crystal & symmetry & system & functional & ionization potential (semilocal DFT) [eV] & E$_{vac}$ − E$_{CBM}$ (semilocal DFT) [eV] \\
\hline
orthorhombic TaNb$_2$N$_5$ & Cmcm & (110) slab, against: water & r2SCAN & 5.88 & 4.73 \\